{"formula": "Cl transport along the (11-22)/[1-100] symmetric tilt grain boundary in hexagonal close-packed Ru", "xc": "RPBE", "remark": "the same calculation in r2SCAN missed its lab check", "relative energy of substitutional Cl, referenced to the most stable Cl state there [eV]": 0.00, "ΔE(Cl_Ru–V_Ru) vs. the lowest-energy Cl configuration there [eV]": 0.96, "relative stability of the Cl interstitial/interstitialcy (energy above the lowest-energy Cl state there) [eV]": 1.54}
{"formula": "interfacial diffusion of Cl at the Rh(111)/α-quartz SiO2(0001) coincidence interface with O termination", "case": "13:4 lattice match, 13.9° rotation, strains of -1.5% and -1.5% in SiO2", "xc": "DFT (PBEsol)", "remark": "the same calculation in r2SCAN missed its lab check; an idealized interface", "relative energy of substitutional Cl, referenced to the most stable Cl state there [eV]": 0.28}
{"formula": "grain boundary diffusion of Cl along the Σ3(111)[1-10] symmetric tilt boundary of fcc Cu", "xc": "r2SCAN meta-GGA", "remark": "this method missed its lab check", "relative energy of substitutional Cl, referenced to the most stable Cl state there [eV]": 0.00, "ΔE(Cl_Cu–V_Cu) vs. the lowest-energy Cl configuration there [eV]": 0.26}
{"formula": "bulk diffusion of Cl in fcc Ag", "xc": "r2SCAN meta-GGA", "remark": "this method missed its lab check", "relative energy of substitutional Cl, referenced to the most stable Cl state there [eV]": 0.00, "ΔE(Cl_Ag–V_Ag) vs. the lowest-energy Cl configuration there [eV]": 0.43, "relative stability of the Cl interstitial/interstitialcy (energy above the lowest-energy Cl state there) [eV]": 2.04}
{"formula": "Cl GB diffusion in fcc Rh (along the Σ7 (321)[-111] symmetric tilt GB)", "xc": "DFT (PBEsol)", "remark": "the same calculation in r2SCAN missed its lab check", "relative energy of substitutional Cl, referenced to the most stable Cl state there [eV]": 0.00, "ΔE(Cl_Rh–V_Rh) vs. the lowest-energy Cl configuration there [eV]": 0.29, "relative stability of the Cl interstitial/interstitialcy (energy above the lowest-energy Cl state there) [eV]": 1.23}
{"formula": "Cl diffusion along the Σ5 (001) twist grain boundary in bcc Mo", "xc": "RPBE", "remark": "the same calculation in r2SCAN missed its lab check", "relative energy of substitutional Cl, referenced to the most stable Cl state there [eV]": 0.08, "ΔE(Cl_Mo–V_Mo) vs. the lowest-energy Cl configuration there [eV]": 0.79, "relative stability of the Cl interstitial/interstitialcy (energy above the lowest-energy Cl state there) [eV]": 0.00}